With r²SCAN+rVV10, we obtain for CuSe6F2 (space group P-1) a 3d orbital population per Cu atom (occupied states) of 9.3, an occupied Cu 3d band center relative to the valence band maximum of -2.79 eV, a 4p orbital population per Se atom (occupied states) of 3.8, an occupied Se 4p band center relative to the valence band maximum of -3.17 eV, a 2p orbital population per F atom (occupied states) of 5.7 and an occupied F 2p band center relative to the valence band maximum of -4.12 eV.
With r²SCAN+U, we obtain for CoAlPaO6 (space group P312) a 5f orbital population per Pa atom (occupied states) of 1.4, an occupied Pa 5f band center relative to the valence band maximum of -1.98 eV, a 2p orbital population per O atom (occupied states) of 4.8 and an occupied O 2p band center relative to the valence band maximum of -2.54 eV.
Calculations on La3NiC4 (space group C2/m) with r2SCAN yield a 2p orbital population per C atom (occupied states) of 3.1 and an occupied C 2p band center relative to the Fermi level of -5.03 eV.
With r²SCAN+rVV10, we obtain for C6H9ClN2O2 (space group C2/c) a 2p orbital population per C atom (occupied states) of 2.6, an occupied C 2p band center relative to the valence band maximum of -5.05 eV, a 1s orbital population per H atom (occupied states) of 0.6, an occupied H 1s band center relative to the valence band maximum of -5.55 eV, a 2p orbital population per O atom (occupied states) of 4.4 and an occupied O 2p band center relative to the valence band maximum of -4.91 eV.
With r2SCAN, we obtain for Ir2In2Ga (space group Ibam) a 4s orbital population per Ga atom (occupied states) of 1.0, an occupied Ga 4s band center relative to the Fermi level of -7.28 eV, a 4p orbital population per Ga atom (occupied states) of 2.1 and an occupied Ga 4p band center relative to the Fermi level of -4.40 eV.
With r²SCAN+rVV10, we obtain for Tl3NbS4 (space group I-43m) a 6s orbital population per Tl atom (occupied states) of 1.9, an occupied Tl 6s band center relative to the valence band maximum of -3.64 eV, a 6p orbital population per Tl atom (occupied states) of 1.0, a 4d orbital population per Nb atom (occupied states) of 3.8, a 3p orbital population per S atom (occupied states) of 4.5 and an occupied S 3p band center relative to the valence band maximum of -1.63 eV.
With r2SCAN, we obtain for C15 NpFe2 (space group Fd-3m) a 6d orbital population per Np atom (occupied states) of 2.9, an occupied Np 6d band center relative to the Fermi level of -2.80 eV, a 5f orbital population per Np atom (occupied states) of 4.1, an occupied Np 5f band center relative to the Fermi level of -1.11 eV, a 3d orbital population per Fe atom (occupied states) of 6.7 and an occupied Fe 3d band center relative to the Fermi level of -2.65 eV.
Calculations on ZnNiPtO4 (space group Imma) with r²SCAN+U yield a 2p orbital population per O atom (occupied states) of 5.1 and an occupied O 2p band center relative to the valence band maximum of -4.42 eV.